the gas-phase dissociation ZnMe(OPh) → ZnMe + OPh was studied in B2GP-PLYP-D3(BJ)//ωB97X-D3(BJ) (remark: not checked against measurements; spin-contaminated), where its bond dissociation energy at 0 K equals 3.38 eV.